DFT results

- Ti3IrO (110) [Cmcm], 5.7 Å thick layer: PBEsol DOS within ~0.4 eV of E_F 0.712 states/eV per atom
- Hf3Ti2C5 [Immm], neutral C vacancy (site 3 of 3), 30-atom cell: HSE06 DOS within ~0.4 eV of E_F 0.125 states/eV per atom
- NbRhP [Pnma], neutral Nb_Rh center, 24-atom simulation cell: AM05 DOS within ~0.4 eV of E_F 0.557 states/eV per atom
- Rh3In4 [R-3m], neutral In_i center, 28-atom simulation cell: HSE06 DOS within ~0.4 eV of E_F 0.264 states/eV per atom
- Ru2Cu7Al3 [P3m1], Zn_Cu center (next to 4 Al and 10 Cu), doped with 14.3% zinc: LDA DOS within ~0.4 eV of E_F 0.530 states/eV per atom
- SnGe3 [I-42d], neutral V_Sn center, 32-atom simulation cell: HSE06 DOS within ~0.4 eV of E_F 0.162 states/eV per atom
- Pd2NiAu [P4/mmm], Ag_Au center, doped with 25% silver: PBEsol DOS within ~0.4 eV of E_F 1.110 states/eV per atom, spin polarization ratio near the Fermi energy -50.51 %, total magnetization of the cell 5.465 μB, max. atomic spin moment m_s 0.879 μB
- MnCo2Zn [Fm-3m]: LDA DOS within ~0.4 eV of E_F 1.101 states/eV per atom, spin polarization ratio near the Fermi energy 58.07 %, max. atomic spin moment m_s 2.192 μB, magnetocrystalline anisotropy energy (MAE, easy axis positive) 0.000 meV/atom, MAE per unit volume (positive for easy-axis anisotropy) 0.000 MJ/m³, μ_orb of the most magnetic element 0.018 μB
- ullmannite nickel antimony sulfide, As_Sb center, 1 out of 8: PBEsol DOS within ~0.4 eV of E_F 0.459 states/eV per atom
- TaW6Mo [P4/mmm]: r²SCAN DOS within ~0.4 eV of E_F 0.382 states/eV per atom
- MgScPt [P31m], Au_Pt center (next to 6 Mg and 3 Sc), 1 out of 18: r2SCAN+SOC DOS within ~0.4 eV of E_F 0.697 states/eV per atom
- Pd6Pt2Zn3Cd [I4mm]: PBEsol DOS within ~0.4 eV of E_F 0.696 states/eV per atom, polycrystalline shear modulus in the Voigt-Reuss-Hill approximation 64.09 GPa, Young's modulus (Voigt–Reuss–Hill average) 172.4 GPa, Voigt-Reuss-Hill Poisson ratio ν_VRH 0.345, longitudinal acoustic velocity (polycrystalline average) 4.602 km/s, v_t (polycrystal) 2.241 km/s